Computed values

| Crystal | Symmetry | Case | Theory | Remark | Result |
|---|---|---|---|---|---|
| cubic SnO2 | Pa-3 | - | HISS | - | lowest zone-center optical phonon frequency (negative if imaginary) 127.2 cm-1 |
| ScInN2 | R-3m | - | LDA (VWN) | - | CBM effective mass 0.70 m0 |
| Ba3AlO | Pm-3m | on the lattice of Ba3InO | r²SCAN | - | electronic DOS in a window of about ±0.2 eV centered on the Fermi energy 0.973 states/eV per atom |
| NiAu | P4/nmm | - | PET-OMat-S (machine-learned potential) | - | cell volume per atom 14 A^3/atom |
| La2Rh | P-3m1 | - | r²SCAN | - | calculated density 6.159 g/cm3; average nearest-neighbor distance 2.861 Å; lattice parameter a 4.188 Å; lattice parameter c 6.758 Å; average distance from the Rh site to its 6 nearest neighbors 2.861 Å |
| Nb2Pd | Fmmm | (100)-plane biaxial strain: +0.5% | PET-MAD-S 1.6 (machine-learned potential) | without LO-TO splitting | maximum zone-center phonon frequency (no LO-TO splitting) 216 cm-1 |
| TiPtS2Se2 | C2/m | - | rVV10 | - | lowest zone-center optical phonon frequency (negative if imaginary) -166.6 cm-1 |
| Ba2Sc2Ag2Te5Se | Amm2 | - | r2SCAN+D3(BJ)-ATM | - | E_form -1.4 eV per atom |